Computed values

r2SCAN gives Cu3Ta4O12 in C2/m a G of 32 GPa and a Young's modulus of 85 GPa.
r2SCAN+rVV10 gives RbNa2Al3Ti6N12 in P-3m1 a bulk modulus B_0 of 187 GPa.